With PBEsol, we obtain for AuCoBa$_4$ (C2/m) (remark: without LO-TO splitting) a maximum zone-center phonon frequency (no LO-TO splitting) of 101 1/cm.

Calculations on Ga$_2$Co$_2$Sr (Fddd) with HSE06 yield a calculated energy gap of 0.3 eV.

Calculations on Ga$_2$In$_5$PSb$_6$ (R3m) (ε$_{biax}$ = +2% in the (0001) plane, all other strains zero) with r²SCAN yield a ⟨d$_{NN}$⟩ of 2.731 angstrom, a d$_{min}$(In–first shell) of 2.734 angstrom and a largest In–ligand distance in the first coordination shell of 2.868 angstrom.

Calculations on Al$_4$RuRh$_2$ (R3m) (ε$_{biax}$ = +2% in the (0001) plane, all other strains zero) with HSE06 yield a calculated energy gap of 0.0 eV.

With PBEsol, we obtain for W6PtNi (P4/mmm) a mean atomic volume of 15 A^3/atom.

Calculations on CoPtFe$_3$Mn$_3$ (P4mm) with r²SCAN yield a magnetic moment of 2.8 μB per atom.

Calculations on CaMg6Pr (P-6m2) with BEEF-vdW yield a magnetic moment of 0.3 μB per atom.

Calculations on Fe$_4$ULiAs$_4$ (Cmmm) with PBEsol+SOC (remark: doubtful) yield a magnetic moment of 0.0 μB per atom.

With rVV10, we obtain for Sb$_2$Se$_2$Te (R$\bar{3}$m) (uniaxially strained by +1% along [0001]) an energy difference ΔE with respect to the unstrained lattice of 0.316 meV per atom and a uniaxial stress σ (positive in tension) of 0.338 GPa.

Experimentally, unstrained Mg2GeSe4 (orthorhombic, Pnma) has a band gap of 2.02 eV (single crystal). Calculations on Mg$_2$GeSe$_4$ (Fd$\bar{3}$m) (biaxial ε$_∥$ = +1.5%, (001) plane) with HSE06 yield a calculated minimum vertical band gap of 0.205 eV, an energy difference ΔE with respect to the unstrained lattice of 1.872 meV per atom and a mean in-plane stress σ$_∥$ (positive = tensile) of 0.905 GPa.

With PET-OMAD-S+D3(BJ) (machine-learned potential), we obtain for HfCdN$_2$ (P3m1) a mean atomic volume of 13 A^3/atom.

Calculations on NiMnGe$_4$ (P4/mmm) with BEEF-vdW yield a mean atomic volume of 16 A^3/atom.

Calculations on CoIrCaSi$_2$ (C2) with MACE-MPA-0 (machine-learned potential) yield a mean atomic volume of 16 A^3/atom.

Calculations on C6H8As2O4S (P21/m) with LDA yield a calculated energy gap of 1.2 eV.

With r²SCAN, we obtain for Ga$_3$PAs$_2$ (P$\bar{3}$m1) an E$_f$ of 0.0 eV/atom.

With r²SCAN, we obtain for CoCeGeH (P4/nmm) (ε$_{biax}$ = -2.4% in the (110) plane, all other strains zero) (remark: doubtful: the average over energy may be far from the value at the Fermi level itself, and can even change the other way) a N(E) within ~0.2 eV of E$_F$ of 0.851 states/eV per atom.